Simulation summary

According to r2SCAN+rVV10, a C atom (bonded to 3 F and C; one of 2 alike) of intact adsorbed hexafluoroacetylacetone (enol) on clean (100) surface of TiN (adsorbed at an areal density of 0.86/nm²) (remark: at best metastable, as a reacted form is lower) has a C-F bond length (min) of 1.35 Å, a d_max(C–F) of 1.37 Å, a bonded C–C distance of 1.50 Å and a height above the topmost non-hydrogen atom of the adsorbate-free surface of 3.1 Å.

According to r2SCAN+rVV10, a C atom (bonded to 2 F, and to 2 Ru of the surface) of intact adsorbed CF2 on uncovered (0001) face of ruthenium (adsorbed at an areal density of 0.99/nm²) has a C-F bond length (min) of 1.34 Å, a d_max(C–F) of 1.43 Å, a C(adsorbate)-Ru(surface) bond distance of 2.06 Å and a height above the topmost non-hydrogen atom of the adsorbate-free surface of 1.6 Å.

According to r2SCAN+rVV10, a C atom (in C4F5; bonded to 2 F and C) of reacted hexafluorobutadiene (split into C4F5 (on N) and F (on Si)) on amorphous Si3N4 with 4.3 NH2 and 4.3 NH per nm² (coverage 0.86 per nm²) (remark: one small patch, and a learned potential made the glass; the surface is metastable, as it has a lower form; other products may be lower) has a C-F bond length (min) of 1.31 Å, a d_max(C–F) of 1.32 Å, a bonded C–C distance of 1.33 Å and a height above the topmost non-hydrogen atom of the adsorbate-free surface of 1.9 Å.

According to r2SCAN+rVV10, a C atom (in C2F3O2; bonded to 3 F and C) of reacted CF3COOH (split into C2F3O2 (on Al) and H (on O)) on amorphous Al2O3 with 7.2 OH per nm² (coverage 0.90 per nm²) (remark: one small patch, and a learned potential made the glass; the surface is metastable, as it has a lower form; other products may be lower) has a C-F bond length (min) of 1.33 Å, a d_max(C–F) of 1.35 Å, a bonded C–C distance of 1.55 Å and a height above the topmost non-hydrogen atom of the adsorbate-free surface of 1.6 Å.

At the r2SCAN+rVV10 level, a C atom (in C4F4; bonded to 2 F and C, and to O of the surface) of reacted hexafluorobutadiene (split into C4F4 (on O and Zr) and 2 × F (on Zr)) on bare monoclinic ZrO2(-111) (coverage 0.75 per nm²) (remark: other products may be lower) shows a C-F bond length (min) of 1.33 Å, a d_max(C–F) of 1.48 Å, a bonded C–C distance of 1.48 Å, a C(adsorbate)-O(surface) bond distance of 1.35 Å and a height above the topmost non-hydrogen atom of the adsorbate-free surface of 0.9 Å.